Q: What does r²SCAN give for an O atom (bonded to 2 In and 2 Zn; 2.87 Å from the defect) at interstitial H (charge +1; as a hydroxyl; nearest metals Zn at 2.4 Å, In at 2.8 Å, In at 2.8 Å, In at 2.9 Å and In at 3.2 Å) in amorphous In-Zn-O with In:Zn = 2:1 (remark: such values missed their lab check; a learned potential made the glass; the sign means little, as η is near 1)?
A: The nuclear quadrupole coupling constant C_Q of ¹⁷O is -1.75 MHz and the asymmetry parameter η of the electric field gradient tensor is 0.99.

Q: What does LAK on r2SCAN geometries give for an O atom (bonded to 3 Ga; 3.03 Å from the defect) at an O vacancy with one H 2.2 Å away (charge -1; as H on metal; the missing O was bonded to 3 Ga; the metals nearest to the vacant site are Ga at 1.5 Å, Ga at 1.6 Å, Ga at 2.2 Å, In at 3.2 Å and Ga at 3.4 Å) in amorphous In-Ga-O with In:Ga = 1:5 (remark: such values missed their lab check; a learned potential made the glass; metals trap two of the electrons, and in HSE06 such forms are almost never as stable as charge +1)?
A: The nuclear quadrupole coupling constant C_Q of ¹⁷O is 4.51 MHz.

Task: estimate the HSE06 on r2SCAN geometries result for an O atom (neighbours Ga at 1.86 Å (which has 4 O), Ga at 1.90 Å (5 O), In at 2.07 Å (5 O); 3.8 Å from the defect) at an O vacancy (charge 0; the missing O was bonded to 1 In and 2 Ga; nearest metals Ga at 1.7 Å, In at 1.8 Å, Ga at 2.4 Å, Ga at 3.4 Å and Ga at 3.4 Å) in amorphous In-Ga-O with In:Ga = 1:2 (remark: such values missed their lab check; a learned potential made the glass; it may ionize in a larger cell).
Answer: nuclear quadrupole coupling constant C_Q of ¹⁷O 5.37 MHz and asymmetry parameter η of the electric field gradient tensor 0.09

Q: What does r2SCAN with semicore states give for an O atom (bonded to 2 In and 1 Ga at 1.82 to 2.22 Å) in amorphous In-Ga-O with In:Ga = 2:1 (non-defective cell, melt-quench realization 4) (remark: such values missed their lab check; a learned potential made the glass; the sign means little, as η is near 1)?
A: The nuclear quadrupole coupling constant C_Q of ¹⁷O is -6.04 MHz.

Task: estimate the r²SCAN result for an O atom (neighbours Zn at 1.97 Å (which has 4 O), Zn at 1.98 Å (4 O), Zn at 1.99 Å (4 O), In at 2.10 Å (5 O); 3.58 Å from the defect) at an O vacancy (charge +2; the missing O was bonded to 1 In and 2 Zn; nearest metals In at 2.1 Å, Zn at 2.3 Å, Zn at 2.4 Å, Zn at 3.1 Å and Zn at 3.1 Å) in amorphous In-Zn-O with In:Zn = 1:5 (remark: such values missed their lab check; a learned potential made the glass).
Answer: nuclear quadrupole coupling constant C_Q of ¹⁷O 2.10 MHz and asymmetry parameter η of the electric field gradient tensor 0.66

Task: estimate the r²SCAN result for an O atom (bonded to 3 Ga; 3.38 Å from the defect) at an O vacancy (charge +2; the missing O was bonded to 2 Ga and 1 Zn; nearest metals Zn at 2.1 Å, Ga at 2.4 Å, Ga at 2.6 Å, Ga at 2.9 Å and Ga at 3.2 Å) in amorphous Ga-Zn-O with Ga:Zn = 5:1 (remark: such values missed their lab check; a learned potential made the glass).
Answer: nuclear quadrupole coupling constant C_Q of ¹⁷O 5.16 MHz and asymmetry parameter η of the electric field gradient tensor 0.08

Q: What does r2SCAN with semicore states give for an O atom (bonded to 1 In, 1 Ga and 2 Zn at 1.92 to 2.29 Å) in amorphous phase of In-Ga-Zn-O with 2:3:1 cation stoichiometry (non-defective cell, melt-quench realization 5) (remark: such values missed their lab check; a learned potential made the glass)?
A: The nuclear quadrupole coupling constant C_Q of ¹⁷O is -2.24 MHz.

Q: What does HSE06 on r2SCAN geometries give for an O atom (bonded to 2 In and 1 Ga; 2.95 Å from the defect) at an O vacancy (charge +2; the missing O was bonded to 3 In and 1 Ga; nearest metals In at 2.1 Å, Ga at 2.2 Å, In at 2.3 Å, In at 2.6 Å and Ga at 3.4 Å) in amorphous In-Ga-O with In:Ga = 1:1 (remark: such values missed their lab check; a learned potential made the glass)?
A: The nuclear quadrupole coupling constant C_Q of ¹⁷O is 5.24 MHz.

Task: estimate the HSE06 on r2SCAN geometries result for an O atom (bonded to 3 Ga; 2.76 Å from the defect) at an O vacancy holding one H (charge +1; as H on metal; the missing O was bonded to 2 Ga and 1 Zn; nearest metals Ga at 1.6 Å, Zn at 2.6 Å, Ga at 2.7 Å, Ga at 2.9 Å and Ga at 3.1 Å) in amorphous phase of In-Ga-Zn-O with 1:2:1 cation stoichiometry (remark: such values missed their lab check; a learned potential made the glass).
Answer: nuclear quadrupole coupling constant C_Q of ¹⁷O 6.03 MHz

Q: What does r²SCAN give for an O atom (bonded to 1 In, 1 Ga and 2 Zn; 2.72 Å from the defect) at an O vacancy holding one H (charge -1; as H on metal; the missing O was bonded to 1 In and 3 Zn; nearest metals Zn at 1.7 Å, Zn at 1.9 Å, In at 2.0 Å, Zn at 2.1 Å and Zn at 3.3 Å) in amorphous In-Ga-Zn oxide (In:Ga:Zn = 3:1:2) (remark: such values missed their lab check; a learned potential made the glass; it may ionize in a larger cell; metals trap two of the electrons, and in HSE06 such forms are almost never as stable as charge +1)?
A: The nuclear quadrupole coupling constant C_Q of ¹⁷O is 2.33 MHz and the asymmetry parameter η of the electric field gradient tensor is 0.27.

Q: What does r²SCAN give for an O atom (bonded to 2 Ga and 1 Zn; 2.96 Å from the defect) at an O vacancy holding two H (charge +2; as one H on metal and a hydroxyl; the missing O was bonded to 2 Ga and 1 Zn; nearest metals Ga at 1.7 Å, Zn at 2.0 Å, Ga at 2.9 Å, Zn at 3.0 Å and Ga at 3.3 Å) in amorphous Ga-Zn oxide (Ga:Zn = 1:5) (remark: such values missed their lab check; a learned potential made the glass)?
A: The nuclear quadrupole coupling constant C_Q of ¹⁷O is 5.00 MHz and the asymmetry parameter η of the electric field gradient tensor is 0.74.

Q: What does LAK on r2SCAN geometries give for an O atom (bonded to 1 Ga and 2 Zn; 3.05 Å from the defect) at interstitial H (charge +1; as a hydroxyl; nearest metals Zn at 2.4 Å, Ga at 2.4 Å, Zn at 2.5 Å, Zn at 2.7 Å and Ga at 2.9 Å) in amorphous Ga-Zn-O with Ga:Zn = 1:2 (remark: such values missed their lab check; a learned potential made the glass)?
A: The nuclear quadrupole coupling constant C_Q of ¹⁷O is 4.42 MHz.

Task: estimate the r2SCAN with semicore states result for an O atom (bonded to 2 Ga and 2 Zn at 1.92 to 2.11 Å) in amorphous Ga-Zn-O with Ga:Zn = 1:1 (non-defective cell, melt-quench realization 6) (remark: such values missed their lab check; a learned potential made the glass).
Answer: nuclear quadrupole coupling constant C_Q of ¹⁷O 1.97 MHz

Task: estimate the LAK on r2SCAN geometries result for an O atom (bonded to 2 Ga and 1 Zn; to 2 Ga and 2 Zn without the defect; 2.88 Å from the defect) at an O vacancy holding one H (charge -1; as H on metal; the missing O was bonded to 2 Ga and 1 Zn; nearest metals Ga at 1.4 Å, Zn at 1.8 Å, Ga at 2.2 Å, Ga at 3.1 Å and Ga at 3.2 Å) in amorphous Ga-Zn oxide (Ga:Zn = 2:1) (remark: such values missed their lab check; a learned potential made the glass; metals trap two of the electrons).
Answer: nuclear quadrupole coupling constant C_Q of ¹⁷O -4.83 MHz

Task: estimate the r2SCAN with semicore states result for an O atom (bonded to 1 In and 2 Zn at 1.92 to 2.13 Å) in amorphous phase of In-Ga-Zn-O with 2:1:3 cation stoichiometry (non-defective cell, melt-quench realization 6) (remark: such values missed their lab check; a learned potential made the glass).
Answer: nuclear quadrupole coupling constant C_Q of ¹⁷O -1.49 MHz

Q: What does r²SCAN give for an O atom (bonded to 1 In and 2 Zn; to 2 In and 2 Zn without the defect; 3.03 Å from the defect) at interstitial H (charge -1; as H on metal; nearest metals Zn at 1.6 Å, In at 1.9 Å, Ga at 3.4 Å, Zn at 3.5 Å and Zn at 3.5 Å) in amorphous In-Ga-Zn oxide (In:Ga:Zn = 2:1:2) (remark: such values missed their lab check; a learned potential made the glass; usually not the lowest form at this charge; the sign means little, as η is near 1)?
A: The nuclear quadrupole coupling constant C_Q of ¹⁷O is 3.82 MHz and the asymmetry parameter η of the electric field gradient tensor is 0.91.

Q: What does r²SCAN give for an O atom (bonded to 1 In and 3 Zn; 3.81 Å from the defect) at an O vacancy holding two H (charge +2; as one H on metal and a hydroxyl; the missing O was bonded to 3 In and 1 Zn; nearest metals Zn at 1.7 Å, In at 2.0 Å, In at 2.6 Å, In at 3.0 Å and In at 3.6 Å) in amorphous In-Zn-O with In:Zn = 1:3 (remark: such values missed their lab check; a learned potential made the glass; the sign means little, as η is near 1)?
A: The nuclear quadrupole coupling constant C_Q of ¹⁷O is 1.59 MHz and the asymmetry parameter η of the electric field gradient tensor is 0.99.

Q: What does LAK on r2SCAN geometries give for an O atom (bonded to 3 Ga; 3.19 Å from the defect) (the higher in coupling of 2 such) at interstitial H (charge -1; as a hydroxyl; nearest metals Ga at 2.4 Å, Ga at 2.5 Å, Ga at 2.6 Å, Ga at 2.6 Å and Ga at 2.9 Å) in amorphous Ga2O3 (remark: such values missed their lab check; a learned potential made the glass; metals trap two of the electrons; includes a lasting rearrangement of the glass)?
A: The nuclear quadrupole coupling constant C_Q of ¹⁷O is 3.62 MHz.

Task: estimate the LAK on r2SCAN geometries result for an O atom (bonded to 1 In, 1 Ga and 1 Zn; 1.65 Å from the defect) at interstitial H (charge -1; as a hydroxyl; nearest metals Zn at 2.4 Å, In at 2.6 Å, Ga at 2.6 Å, Ga at 2.6 Å and Zn at 2.7 Å) in amorphous phase of In-Ga-Zn-O with 1:3:6 cation stoichiometry (remark: such values missed their lab check; a learned potential made the glass; metals trap two of the electrons, and in HSE06 such forms are almost never as stable as charge +1).
Answer: nuclear quadrupole coupling constant C_Q of ¹⁷O 3.75 MHz

Q: What does LAK on r2SCAN geometries give for an O atom (bonded to 4 In at 2.09 to 2.30 Å) (the lower in coupling of 2 such) in amorphous phase of In-Ga-Zn-O with 10:1:1 cation stoichiometry (non-defective cell, melt-quench realization 6) (remark: such values missed their lab check; a learned potential made the glass)?
A: The nuclear quadrupole coupling constant C_Q of ¹⁷O is 1.76 MHz.

Q: What does LAK on r2SCAN geometries give for an O atom (neighbours Ga at 1.95 Å (which has 5 O), Ga at 2.10 Å (5 O), In at 2.14 Å (5 O), In at 2.17 Å (6 O); 2.45 Å from the defect) at an O vacancy (charge 0; the missing O was bonded to 1 In, 2 Ga and 1 Zn; nearest metals Ga at 1.5 Å, Zn at 1.7 Å, Ga at 2.3 Å, In at 2.3 Å and Ga at 3.5 Å) in amorphous phase of In-Ga-Zn-O with 1:4:1 cation stoichiometry (remark: such values missed their lab check; a learned potential made the glass)?
A: The nuclear quadrupole coupling constant C_Q of ¹⁷O is -2.12 MHz and the asymmetry parameter η of the electric field gradient tensor is 0.52.

Q: What does LAK on r2SCAN geometries give for an O atom (bonded to 1 Ga and 3 Zn; 2.65 Å from the defect) at interstitial H (charge -1; as H on metal; nearest metals Zn at 1.7 Å, Zn at 1.7 Å, Ga at 2.6 Å, Ga at 3.0 Å and Zn at 3.6 Å) in amorphous phase of In-Ga-Zn-O with 1:3:2 cation stoichiometry (remark: such values missed their lab check; a learned potential made the glass; usually not the lowest form at this charge; the sign means little, as η is near 1)?
A: The nuclear quadrupole coupling constant C_Q of ¹⁷O is -3.32 MHz.

Q: What does HSE06 on r2SCAN geometries give for an O atom (of a hydroxyl; neighbours In at 2.05 Å (which has 6 O), In at 2.12 Å (6 O); H at 0.978 Å; 0.98 Å from the defect) at interstitial H (charge +1; as a hydroxyl; nearest metals Ga at 2.3 Å, In at 2.5 Å, Zn at 2.5 Å, In at 2.8 Å and In at 3.4 Å) in InGaZnO4 (amorphous) (remark: such values missed their lab check; a learned potential made the glass; includes a lasting rearrangement of the glass; the sign means little, as η is near 1)?
A: The nuclear quadrupole coupling constant C_Q of ¹⁷O is 7.03 MHz and the asymmetry parameter η of the electric field gradient tensor is 0.83.

Task: estimate the HSE06 on r2SCAN geometries result for an O atom (neighbours In at 2.04 Å (which has 6 O), In at 2.07 Å (5 O), In at 2.12 Å (6 O); 2.58 Å from the defect) at an O vacancy (charge 0; the missing O was bonded to 3 In and 1 Ga; nearest metals Ga at 1.6 Å, In at 2.0 Å, In at 2.6 Å, In at 2.6 Å and In at 3.6 Å) in amorphous phase of In-Ga-Zn-O with 3:2:1 cation stoichiometry (remark: such values missed their lab check; a learned potential made the glass).
Answer: nuclear quadrupole coupling constant C_Q of ¹⁷O 5.33 MHz and asymmetry parameter η of the electric field gradient tensor 0.12

Task: estimate the HSE06 on r2SCAN geometries result for an O atom (bonded to 2 In and 2 Zn; 3.86 Å from the defect) at an O vacancy with one H 2.4 Å away (charge -1; as H on metal; the missing O was bonded to 1 In and 2 Zn; the metals nearest to the vacant site are Zn at 1.5 Å, Zn at 1.6 Å, In at 2.4 Å, Zn at 2.8 Å and Zn at 2.9 Å) in amorphous phase of In-Ga-Zn-O with 5:1:6 cation stoichiometry (remark: such values missed their lab check; a learned potential made the glass; it may ionize in a larger cell; metals trap two of the electrons, and in HSE06 such forms are almost never as stable as charge +1).
Answer: nuclear quadrupole coupling constant C_Q of ¹⁷O 6.46 MHz

Q: What does r2SCAN with semicore states give for an O atom (bonded to 4 In at 2.12 to 2.28 Å) in amorphous phase of In-Ga-Zn-O with 5:1:3 cation stoichiometry (non-defective cell, melt-quench realization 6) (remark: such values missed their lab check; a learned potential made the glass)?
A: The nuclear quadrupole coupling constant C_Q of ¹⁷O is 1.99 MHz.

Q: What does HSE06 on r2SCAN geometries give for an O atom (bonded to 3 In; to 3 In and 1 Zn without the defect; 2.60 Å from the defect) at an O vacancy holding one H (charge -1; as H on metal; the missing O was bonded to 1 In and 2 Zn; nearest metals Zn at 1.8 Å, In at 2.4 Å, Zn at 2.4 Å, In at 3.4 Å and Zn at 3.7 Å) in amorphous In-Zn-O with In:Zn = 1:1 (remark: such values missed their lab check; a learned potential made the glass; it may ionize in a larger cell; metals trap two of the electrons, and in HSE06 such forms are almost never as stable as charge +1)?
A: The nuclear quadrupole coupling constant C_Q of ¹⁷O is 5.96 MHz.

Task: estimate the r²SCAN result for an O atom (bonded to 4 In; 3.43 Å from the defect) at two interstitial H from a split H2 (charge 0; as one H on metal and a hydroxyl; the metals nearest to either H are In at 1.9 Å, In at 2.4 Å, Ga at 2.4 Å, In at 2.5 Å and In at 2.9 Å) in amorphous In-Ga-O with In:Ga = 3:1 (remark: such values missed their lab check; a learned potential made the glass).
Answer: nuclear quadrupole coupling constant C_Q of ¹⁷O -3.08 MHz and asymmetry parameter η of the electric field gradient tensor 0.29

Task: estimate the r2SCAN with semicore states result for an O atom (bonded to 3 In and 1 Ga at 1.82 to 2.53 Å) in amorphous phase of In-Ga-Zn-O with 2:1:1 cation stoichiometry (non-defective cell, melt-quench realization 8) (remark: such values missed their lab check; a learned potential made the glass).
Answer: nuclear quadrupole coupling constant C_Q of ¹⁷O -4.43 MHz

Q: What does HSE06 on r2SCAN geometries give for an O atom (bonded to 3 In and 1 Ga; to 4 In and 1 Ga without the defect; 3.05 Å from the defect) at interstitial H (charge +1; as a hydroxyl; nearest metals Zn at 2.3 Å, Ga at 2.5 Å, In at 2.6 Å, In at 3.4 Å and In at 3.4 Å) in amorphous phase of In-Ga-Zn-O with 4:1:1 cation stoichiometry (remark: such values missed their lab check; a learned potential made the glass; includes a lasting rearrangement of the glass)?
A: The nuclear quadrupole coupling constant C_Q of ¹⁷O is 2.74 MHz.

Q: What does LAK on r2SCAN geometries give for an O atom (neighbours Zn at 1.88 Å (which has 4 O), In at 2.02 Å (5 O), In at 2.08 Å (6 O); 3.49 Å from the defect) at an O vacancy (charge +2; the missing O was bonded to 4 In; nearest metals In at 2.3 Å, In at 2.7 Å, In at 2.7 Å, In at 2.9 Å and In at 3.5 Å) in amorphous In-Zn-O with In:Zn = 5:1 (remark: such values missed their lab check; a learned potential made the glass; includes a lasting rearrangement of the glass)?
A: The nuclear quadrupole coupling constant C_Q of ¹⁷O is 5.70 MHz and the asymmetry parameter η of the electric field gradient tensor is 0.10.

Q: What does r²SCAN give for an O atom (bonded to 4 In; 3.35 Å from the defect) at an O vacancy holding two H (charge 0; as two H on metals; the missing O was bonded to 4 In; nearest metals In at 2.1 Å, In at 2.2 Å, In at 2.4 Å, In at 2.9 Å and In at 3.9 Å) in In2O3 (amorphous) (remark: such values missed their lab check; a learned potential made the glass; the sign means little, as η is near 1)?
A: The nuclear quadrupole coupling constant C_Q of ¹⁷O is 2.25 MHz and the asymmetry parameter η of the electric field gradient tensor is 0.96.